compound	space group	functional	remark	ω_max(Γ) [cm⁻¹]
YPtAu2	I4/mmm, No. 139	SevenNet-0 (machine-learned potential)	without LO-TO splitting	158
Fe3Pt2Pd	P2/m, No. 10	PET-OMat-S (machine-learned potential)	without LO-TO splitting	278
WTiO4	P21	GGA-PBEsol	without LO-TO splitting	714
Pd3Se	Cmcm, No. 63	GGA-PBEsol	without LO-TO splitting	265
NbVRu2	P4/mmm, No. 123	GGA-PBEsol	without LO-TO splitting	266
Mg3Au2In	P4/mmm, No. 123	LDA	without LO-TO splitting	282
YTi2Rh3	P4/mmm, No. 123	GGA-PBEsol	without LO-TO splitting	279
ordered Ta1.5Nb0.5CN	P-6m2, No. 187	PET-OMat-S (machine-learned potential)	without LO-TO splitting	657
Ta3Cu2Al3	P3m1	EAM (force field)	without LO-TO splitting	258
Ti3TaIn2	P4/mmm, No. 123	GGA-PBEsol	without LO-TO splitting	246
BiSb3Te6	P21/m	GGA-PBEsol	without LO-TO splitting	162
K2RuCl4Br2	I4/mmm	GGA-PBEsol	without LO-TO splitting	331
Ag5Al4	I4/mmm, No. 139	PET-OMat-S (machine-learned potential)	without LO-TO splitting	248
CdAlSbSe	R3m, No. 160	PET-OMAD-S (machine-learned potential)	without LO-TO splitting	336
Ta6NbCo6	R-3m, No. 166	MACE-MPA-0 (machine-learned potential)	without LO-TO splitting	280
ScAuAg	P4/nmm	GGA-PBEsol	without LO-TO splitting	233
Fe4Ni5	Immm, No. 71	GGA-PBEsol	without LO-TO splitting	320
Co4Ni3	Immm, No. 71	EAM (force field)	without LO-TO splitting	323
Pt5NiGeSi2	Amm2, No. 38	GGA-PBEsol	without LO-TO splitting	423
Ni4Cu5	I4/mmm, No. 139	PET-OMat-S (machine-learned potential)	without LO-TO splitting	256
Y5ZrN6	C2/m, No. 12	GGA-PBEsol	without LO-TO splitting	562
MgPb2SSe2	Imm2, No. 44	GGA-PBEsol	without LO-TO splitting	218
ScMnRh2	Fm-3m, No. 225	GGA-PBEsol	without LO-TO splitting	246
NiCo2Ge2	P-6m2, No. 187	MACE-MPA-0 (machine-learned potential)	not the ground state; without LO-TO splitting	325